diamond cubic Si (Fd-3m, cubic), interstitial Hf atom (Hf_{i}), charge +1, spin 3/2, about Td symmetry, nucleus: Hf with 10 Si at 2.51 to 2.80 Å, part of the defect and with the most spin; r2SCAN on HSE06 geometries; atomic spin population (Voronoi partitioning): 0.729 electrons